Within PET-OMat-S (machine-learned potential), CuIrS2 [P21/m] is found to have a ΔH_f of -0.29 eV per atom.